CsNb₃S₆ (P3̄1m) by r²SCAN -> theoretical density 3.74 g/cm³, formation energy with respect to competing phases 99 meV/atom, E_coh 5.09 eV atom⁻¹, N(EF) 0.46 per eV per atom
Hg₆(AsO₄)(BO₃) (R3) by r²SCAN -> theoretical density 8.58 g/cm³, E_coh 3.02 eV atom⁻¹
Mg₂PdIn₂ (P4mm) by r²SCAN+rVV10 -> theoretical density 6.32 g/cm³, E_coh 3.01 eV atom⁻¹, N(EF) 0.345 per eV per atom
GeBr₂ (Pmn2₁) by optB86b-vdW -> theoretical density 4.36 g/cm³, formation energy with respect to competing phases 23 meV/atom
ReZn (P6̄m2) by PBEsol -> theoretical density 14.65 g/cm³, N(EF) 0.50 per eV per atom
Cu₂AlBS₄ (I4̄2m) by r²SCAN -> theoretical density 3.77 g/cm³, formation energy with respect to competing phases 48 meV/atom, E_coh 4.33 eV atom⁻¹
Na₂MgCdF₆ (R3) by r²SCAN -> theoretical density 3.83 g/cm³, E_coh 4.09 eV atom⁻¹
ScMgH4 (P4/mmm) by r²SCAN -> theoretical density 2.30 g/cm³, formation energy with respect to competing phases 55 meV/atom, N(EF) 0.19 per eV per atom
AgBi₂MgO₆ (R3) by r²SCAN -> theoretical density 7.86 g/cm³, formation energy with respect to competing phases 111 meV/atom, E_coh 3.80 eV atom⁻¹, N(EF) 0.29 per eV per atom
Li₂CuAlAs₂ (Ibam) by r²SCAN+rVV10 -> theoretical density 4.25 g/cm³, formation energy with respect to competing phases 10 meV/atom, E_coh 3.45 eV atom⁻¹
W2MoTe2Se4 (Amm2) by r²SCAN+D4 -> theoretical density 7.59 g/cm³, formation energy with respect to competing phases 52 meV/atom
Zn(NO₃)₂ (R3̄) by r²SCAN+rVV10 -> theoretical density 3.28 g/cm³, formation energy with respect to competing phases 13 meV/atom, E_coh 3.78 eV atom⁻¹